DFT results

DFT (LDA) run on Mg2ZnO3 (Cmc21), (110) surface, 9.8 Å film finished: valence band maximum below the vacuum level = 6.13 eV
HISS run on LiSb3O4Cl2 (110) (Amm2), 5.6 Å film (remark: doubtful: the cell's symmetry or starting geometry may have kept it from a lower structure) finished: CBM depth below vacuum = 2.63 eV
optB88-vdW run on PbSnSe2 (11-20) (R-3m), 10.6 Å film (remark: doubtful: it includes the strain energy of another functional's geometry) finished: surface energy σ = 0.55 J m⁻²
rev-vdW-DF2 run on BSe (R-3m) finished: volume per atom = 16.3 Å3/atom